Computed values

1. amorphous mixed oxide of indium, gallium and zinc in the atomic proportions 2:1:1, O atom (bonded to 1 Ga and 2 Zn; 3.19 Å from the defect) at interstitial H (charge +1; as a hydroxyl; nearest metals Zn at 2.2 Å, Ga at 2.4 Å, Zn at 2.4 Å, In at 2.6 Å and In at 2.8 Å): LAK on r²SCAN geometries (remark: such values missed their lab check; a learned potential made the glass; the sign means little, as η is near 1) quadrupole coupling C_Q of ¹⁷O 4.10 MHz
2. amorphous mixed oxide of indium, gallium and zinc in the atomic proportions 4:2:3, O atom (bonded to 1 In, 1 Ga and 1 Zn at 1.81 to 2.05 Å), defect-free, melt-quenched sample 6: r2SCAN (remark: such values missed their lab check; a learned potential made the glass) quadrupole coupling C_Q of ¹⁷O 4.95 MHz, field-gradient asymmetry η 0.60
3. glassy InGaZnO₄, O atom (bonded to 1 In, 1 Ga and 1 Zn at 1.86 to 2.11 Å), defect-free, melt-quenched sample 8: LAK on r²SCAN geometries (remark: such values missed their lab check; a learned potential made the glass) quadrupole coupling C_Q of ¹⁷O 4.07 MHz
4. amorphous mixed oxide of indium, gallium and zinc in the atomic proportions 1:1:2, O atom (bonded to 2 In and 2 Zn; 3.77 Å from the defect) at interstitial H (charge -1; as a hydroxyl; nearest metals Zn at 2.3 Å, Zn at 2.4 Å, In at 2.5 Å, Zn at 2.8 Å and Zn at 3.1 Å): LAK on r²SCAN geometries (remark: such values missed their lab check; a learned potential made the glass; metals trap two of the electrons, and in HSE06 such forms are almost never as stable as charge +1) quadrupole coupling C_Q of ¹⁷O -1.72 MHz
5. amorphous In-Ga-Zn oxide (In:Ga:Zn = 2:1:3), O atom (of a hydroxyl; neighbours Zn at 1.98 Å (which has 4 O), In at 2.17 Å (4 O), In at 2.21 Å (6 O); H at 1.012 Å; 1.01 Å from the defect) at interstitial H (charge -1; as a hydroxyl; nearest metals Zn at 2.4 Å, Ga at 2.5 Å, In at 2.7 Å, In at 2.7 Å and In at 2.7 Å): HSE06 on r²SCAN geometries (remark: such values missed their lab check; a learned potential made the glass; metals trap two of the electrons, and in HSE06 such forms are almost never as stable as charge +1; includes a lasting rearrangement of the glass) quadrupole coupling C_Q of ¹⁷O -3.19 MHz, field-gradient asymmetry η 0.35
6. In-Zn-O in the amorphous phase (In:Zn at. ratio 5:1), O atom (bonded to 3 In; 3.21 Å from the defect) at an O vacancy holding one H (charge +1; as H on metal; the missing O was bonded to 4 In; nearest metals In at 2.2 Å, In at 2.3 Å, In at 2.5 Å, In at 2.7 Å and Zn at 2.9 Å): HSE06 on r²SCAN geometries (remark: such values missed their lab check; a learned potential made the glass) quadrupole coupling C_Q of ¹⁷O 5.08 MHz
7. amorphous mixed oxide of indium, gallium and zinc in the atomic proportions 1:3:2, O atom (bonded to 2 Ga and 2 Zn; 2.76 Å from the defect) at an O vacancy holding one H (charge +1; as H on metal; the missing O was bonded to 1 In and 2 Ga; nearest metals Ga at 1.8 Å, In at 2.1 Å, Ga at 2.8 Å, Ga at 3.2 Å and Ga at 3.2 Å): LAK on r²SCAN geometries (remark: such values missed their lab check; a learned potential made the glass) quadrupole coupling C_Q of ¹⁷O -2.19 MHz
8. glassy Ga₂O₃, O atom (bonded to 3 Ga at 1.82 to 1.90 Å), defect-free, melt-quenched sample 2: r2SCAN (remark: such values missed their lab check; a learned potential made the glass) quadrupole coupling C_Q of ¹⁷O 5.22 MHz, field-gradient asymmetry η 0.25
9. amorphous mixed oxide of indium, gallium and zinc in the atomic proportions 1:1:4, O atom (of a hydroxyl; neighbours Ga at 1.92 Å (which has 4 O), Zn at 2.09 Å (4 O), Zn at 2.14 Å (4 O); H at 1.004 Å; 1.0 Å from the defect) at interstitial H (charge +1; as a hydroxyl; nearest metals Ga at 2.5 Å, Zn at 2.5 Å, Zn at 2.5 Å, Zn at 2.6 Å and Zn at 2.9 Å): LAK on r²SCAN geometries (remark: such values missed their lab check; a learned potential made the glass) quadrupole coupling C_Q of ¹⁷O -4.68 MHz, field-gradient asymmetry η 0.27
10. amorphous mixed oxide of indium, gallium and zinc in the atomic proportions 2:2:1, O atom (bonded to 2 In and 1 Zn at 1.88 to 2.15 Å), defect-free, melt-quenched sample 7: HSE06 on r²SCAN geometries (remark: such values missed their lab check; a learned potential made the glass) quadrupole coupling C_Q of ¹⁷O 3.98 MHz
11. amorphous mixed oxide of indium, gallium and zinc in the atomic proportions 1:3:6, O atom (bonded to 2 Ga and 2 Zn; 3.23 Å from the defect) at interstitial H (charge +1; as a hydroxyl; nearest metals Zn at 2.4 Å, Zn at 2.5 Å, Zn at 2.7 Å, Ga at 2.9 Å and In at 2.9 Å): HSE06 on r²SCAN geometries (remark: such values missed their lab check; a learned potential made the glass) quadrupole coupling C_Q of ¹⁷O 2.77 MHz
12. In-Ga-O in the amorphous phase (In:Ga at. ratio 3:1), O atom (bonded to 4 In; 3.35 Å from the defect) at an O vacancy (charge +2; the missing O was bonded to 3 In and 1 Ga; nearest metals In at 2.2 Å, Ga at 2.3 Å, In at 2.3 Å, In at 2.8 Å and Ga at 3.1 Å): HSE06 on r²SCAN geometries (remark: such values missed their lab check; a learned potential made the glass; the sign means little, as η is near 1) quadrupole coupling C_Q of ¹⁷O -1.03 MHz
13. In-Zn-O in the amorphous phase (In:Zn at. ratio 1:1), O atom (bonded to 2 In and 2 Zn; 3.15 Å from the defect) at interstitial H (charge -1; as H on metal; nearest metals In at 1.7 Å, In at 1.9 Å, In at 2.7 Å, In at 2.8 Å and In at 3.4 Å): LAK on r²SCAN geometries (remark: such values missed their lab check; a learned potential made the glass; usually not the lowest form at this charge) quadrupole coupling C_Q of ¹⁷O -3.10 MHz
14. amorphous In-Ga-Zn oxide (In:Ga:Zn = 3:1:2), O atom (bonded to 3 In and 1 Ga; 3.26 Å from the defect) at interstitial H (charge -1; as a hydroxyl; nearest metals In at 2.6 Å, In at 2.7 Å, In at 3.0 Å, In at 3.0 Å and In at 3.1 Å): LAK on r²SCAN geometries (remark: such values missed their lab check; a learned potential made the glass; the structure isn't a minimum in HSE06; it may ionize in a larger cell; metals trap two of the electrons, and in HSE06 such forms are almost never as stable as charge +1; includes a lasting rearrangement of the glass) quadrupole coupling C_Q of ¹⁷O 3.21 MHz
15. In-Zn-O in the amorphous phase (In:Zn at. ratio 1:3), O atom (bonded to 2 In and 2 Zn; 3.97 Å from the defect) at interstitial H (charge -1; as a hydroxyl; nearest metals Zn at 2.4 Å, In at 2.5 Å, Zn at 2.6 Å, In at 2.6 Å and Zn at 2.8 Å): LAK on r²SCAN geometries (remark: such values missed their lab check; a learned potential made the glass; metals trap two of the electrons, and in HSE06 such forms are almost never as stable as charge +1; includes a lasting rearrangement of the glass) quadrupole coupling C_Q of ¹⁷O 2.79 MHz
16. amorphous mixed oxide of indium, gallium and zinc in the atomic proportions 1:2:1, O atom (bonded to 2 In and 1 Ga; 2.81 Å from the defect) at an O vacancy holding one H (charge +1; as H on metal; the missing O was bonded to 2 In and 1 Ga; nearest metals In at 2.0 Å, In at 2.1 Å, Ga at 3.0 Å, In at 3.3 Å and Zn at 3.3 Å): LAK on r²SCAN geometries (remark: such values missed their lab check; a learned potential made the glass) quadrupole coupling C_Q of ¹⁷O 2.97 MHz